First-principles data

## trigonal TaVSi<sub>3</sub>C<sub>5</sub> (space group No. 156)
r2SCAN meta-GGA results
ρ: 5.519 g/cm³
average nearest-neighbor distance: 1.919 Å
unit cell dimension a: 3.154 Å
c-axis lattice parameter: 13.14 Å
average V-site bond length (4 nearest neighbors): 1.945 Å